DFT results

Within HSE, As2B6PSb3 (P31m) (remark: doubtful: it includes the strain energy of another functional's geometry) is found to have a ΔE_mix vs. P3m1 B2PSb and P3m1 B2AsSb of -4.676 meV atom⁻¹.